Calculated properties

crystal  space group  theory  result
RbK2Cu3P2  R-3m  r2SCAN meta-GGA  density-of-states mass of conduction electrons 1.1 mₑ; conduction band effective density of states Nc at room temperature 2.9e+19 per cm³; energy separation between the two lowest conduction bands 0.46 eV; mh 1.2 mₑ; hole DOS mass mdh 2.3 mₑ; effective density of states at the valence band edge at room temperature 8.5e+19 per cm³
Rb4CuHg3F12  I4/mmm  r2SCAN meta-GGA  density-of-states mass of conduction electrons 0.61 mₑ; conduction band effective density of states Nc at room temperature 1.2e+19 per cm³; energy difference from the first conduction band to the next with the same spin 0.37 eV; mh 6.0 mₑ; hole DOS mass mdh 7.6 mₑ; effective density of states at the valence band edge at room temperature 5.2e+20 per cm³
C12H6O4·2H2O  P-1  r2SCAN+rVV10  density-of-states mass of conduction electrons 3.9 mₑ; conduction band effective density of states Nc at room temperature 2e+20 per cm³; energy separation between the two lowest conduction bands 1.29 eV; mh 18 mₑ; hole DOS mass mdh 16 mₑ; effective density of states at the valence band edge at room temperature 1.6e+21 per cm³
Co3PaO6  P-1  r2SCAN+U  density-of-states mass of conduction electrons 2.3 mₑ; conduction band effective density of states Nc at room temperature 8.8e+19 per cm³; energy difference from the first conduction band to the next with the same spin 1.10 eV; exchange splitting between the conduction band minima of the two spin channels 0.33 eV; mh 1.6 mₑ; hole DOS mass mdh 1.3 mₑ
Li2TlGaO4  I-42m  r2SCAN meta-GGA  density-of-states mass of conduction electrons 0.30 mₑ; conduction band effective density of states Nc at room temperature 4.1e+18 per cm³; energy separation between the two lowest conduction bands 4.72 eV; mh 1.9 mₑ; hole DOS mass mdh 2.2 mₑ; effective density of states at the valence band edge at room temperature 8.1e+19 per cm³
C12H17N3O2  P-1  r2SCAN+rVV10  density-of-states mass of conduction electrons 5.0 mₑ; conduction band effective density of states Nc at room temperature 2.8e+20 per cm³; energy separation between the two lowest conduction bands 0.19 eV; mh 16 mₑ; hole DOS mass mdh 10 mₑ; effective density of states at the valence band edge at room temperature 8.4e+20 per cm³
KCu2TaS4  Ama2  r2SCAN meta-GGA  density-of-states mass of conduction electrons 3.5 mₑ; conduction band effective density of states Nc at room temperature 1.6e+20 per cm³; energy separation between the two lowest conduction bands 0.00 eV; mh 1.7 mₑ; hole DOS mass mdh 2.6 mₑ; effective density of states at the valence band edge at room temperature 1e+20 per cm³
Mo2OCl8  C2/m  r2SCAN+U+rVV10  density-of-states mass of conduction electrons 3.5 mₑ; conduction band effective density of states Nc at room temperature 1.6e+20 per cm³; energy difference from the first conduction band to the next with the same spin 0.07 eV; exchange splitting between the conduction band minima of the two spin channels 0.88 eV; mh 2.9 mₑ; hole DOS mass mdh 1.7 mₑ
RbSr2SbO5  Immm  r2SCAN meta-GGA  density-of-states mass of conduction electrons 0.45 mₑ; conduction band effective density of states Nc at room temperature 7.5e+18 per cm³; energy separation between the two lowest conduction bands 2.30 eV; mh 3.6 mₑ; hole DOS mass mdh 8.6 mₑ; effective density of states at the valence band edge at room temperature 6.3e+20 per cm³
Na2SrCdF6  P21/c  r2SCAN meta-GGA  density-of-states mass of conduction electrons 0.58 mₑ; conduction band effective density of states Nc at room temperature 1.1e+19 per cm³; energy separation between the two lowest conduction bands 1.58 eV; mh 5.0 mₑ; hole DOS mass mdh 13 mₑ; effective density of states at the valence band edge at room temperature 1.2e+21 per cm³
indium(II) bromide (InBr2)  Pnna  r2SCAN+rVV10  density-of-states mass of conduction electrons 0.70 mₑ; conduction band effective density of states Nc at room temperature 1.5e+19 per cm³; energy separation between the two lowest conduction bands 0.15 eV; mh 1.5 mₑ; hole DOS mass mdh 2.8 mₑ; effective density of states at the valence band edge at room temperature 1.2e+20 per cm³
RbY(SeO4)2  P-3m1  r2SCAN meta-GGA  density-of-states mass of conduction electrons 0.60 mₑ; conduction band effective density of states Nc at room temperature 1.2e+19 per cm³; energy separation between the two lowest conduction bands 1.13 eV; mh 16 mₑ; hole DOS mass mdh 21 mₑ; effective density of states at the valence band edge at room temperature 2.5e+21 per cm³
monoclinic beta-molybdic anhydride  -  r2SCAN meta-GGA  density-of-states mass of conduction electrons 2.1 mₑ; conduction band effective density of states Nc at room temperature 7.5e+19 per cm³; energy separation between the two lowest conduction bands 0.00 eV; mh 2.7 mₑ; hole DOS mass mdh 5.8 mₑ; effective density of states at the valence band edge at room temperature 3.5e+20 per cm³
C16H34Cu2N8O2PtS4  P-1  r2SCAN+rVV10  density-of-states mass of conduction electrons 7.5 mₑ; conduction band effective density of states Nc at room temperature 5.1e+20 per cm³; energy difference from the first conduction band to the next with the same spin 0.12 eV; exchange splitting between the conduction band minima of the two spin channels 0.24 eV; mh 17 mₑ; hole DOS mass mdh 6.6 mₑ
Nd2USe5  Pnma  r2SCAN+rVV10  density-of-states mass of conduction electrons 1.2 mₑ; conduction band effective density of states Nc at room temperature 3.1e+19 per cm³; energy difference from the first conduction band to the next with the same spin 0.29 eV; mh 1.8 mₑ; hole DOS mass mdh 2.7 mₑ; effective density of states at the valence band edge at room temperature 1.1e+20 per cm³
BaCu2O3  Cmmm  r2SCAN meta-GGA  density-of-states mass of conduction electrons 4.6 mₑ; conduction band effective density of states Nc at room temperature 2.4e+20 per cm³; energy difference from the first conduction band to the next with the same spin 0.33 eV; mh 1.4 mₑ; hole DOS mass mdh 5.7 mₑ; effective density of states at the valence band edge at room temperature 3.4e+20 per cm³